monoclinic Ni$_2$PtPdCo$_2$Fe$_6$ in Cm; AM05; density of electronic states g(E) within roughly 0.4 eV on either side of the Fermi level 1.081 states/eV per atom; degree of spin polarisation around E$_F$ -28.12 %; largest single-site spin moment (m$_{max}$) 2.673 μ_B